First-principles data

[PBEsol] tetragonal Pt₂CuAl in P4/mmm, No. 123, Na replacing Al, 1 out of 8: substitution energy E_sub = 2.6 eV